formula  space group  theory  reflectance (λ = 450 nm) [%]  reflectance (λ = 550 nm) [%]  reflectance (λ = 633 nm) [%]  reflectance (λ = 650 nm) [%]
Zn4Au5Ni  P4/mmm  DFT (r2SCAN)  57  74  77  78